Calculated properties

HSE06 predicts that an iron interstitial defect in m-hafnia (charge +2, spin 2, about Ci symmetry, nucleus: Hf with 7 O at 2.03 to 2.24 Å, 3.79 Å from the atom with the most spin, mean of 2 alike) (remark: hardly checked against measurements for such a metal; the isotropic part lacks core polarization) has an isotropic hyperfine coupling constant of ¹⁷⁷Hf of 1.60 MHz and a dipolar ¹⁷⁷Hf hyperfine coupling constant T (A∥ = a_iso + 2T) of 0.21 MHz.